Calculated properties

derived from a search for surface states (r2SCAN) run on CuCd2GaTe4 in I-42m (remark: may differ on a face or cut of like energy) finished: semilocal Eg(surface)/Eg(bulk) = 100 %
r2SCAN run on LiPd2Sb2 in P-6m2 finished: formation energy from the elements = -0.40 eV per atom
r2SCAN run on (0001)-oriented Li3Ni4Al2 surface in P-3m1, without spin polarization finished: γ_surf = 0.79 J/m²
r2SCAN run on Nb5Mo in C2/m, (010) surface finished: γ_surf = 2.36 J/m²
HSE06 run on LiCa3OsO6 in R-3c finished: calculated Eg (direct) = 2.71 eV
r2SCAN+rVV10 run on Dy3InSe2 in P-3m1, (01-12) surface finished: work function φ = 3.32 eV
r2SCAN with independent particles and HSE06's gap, at 589 nm run on Mg3NF3 in Pm-3m, gap: HSE06, wavelength: 589, thickness: 500 finished: refractive index n at 589 nm (below the direct band gap) = 1.61, double refraction at 589 nm (if that is longer than the direct-gap wavelength) = 0.000
r2SCAN run on Ba2Cu2HfS5 in C2/m finished: V/N = 22.2 Å3/atom